First-principles data

scheelite-type LuVO4 in I41/a, (101) surface, 4.5 Å film by SevenNet-0 (machine-learned potential) => surface energy per unit area 0.6 J m-2
tetragonal Ir3Si in I4/mcm, tin-on-iridium substitution (12-fold site), 1/24 substitution by DFT (PBEsol) => electronic density of states near the Fermi level (within about 0.4 eV) 0.499 states/eV per atom